First-principles data

When BeSiN2 [No. 26] is calculated with r²SCAN, the shear modulus is 189 GPa and the Young's modulus is 450 GPa.